First-principles data

According to r2SCAN meta-GGA, Ag3Pd13 (#38) has a volume of 15 Å³ per atom.